DFT results

tetragonal Fe4Ir (space group #87)
functional: r2SCAN
theoretical E_g: 0.00 eV

tetragonal PtPd2Au (space group #123)
functional: HSE06
remark: without LO-TO splitting
ω_max(Γ): 202 cm-1

rhombohedral MoH3F3 (space group #160), under 8 GPa pressure
functional: r²SCAN+rVV10
directional harmonic mean hole mass ⟨1/m_h*⟩⁻¹: 1.554 m_e

hexagonal CdAuSb (space group #186)
functional: MACE-MPA-0 (machine-learned potential)
bulk modulus B: 58 GPa